With PBEsol, we obtain for titanium on the molybdenum site (Ti_{Mo}) in trigonal MoN (space group P3m1) (on 1 of 18 sublattice sites) a mean density of states in a window of roughly ±0.4 eV centred on EF of 0.510 states/eV per atom.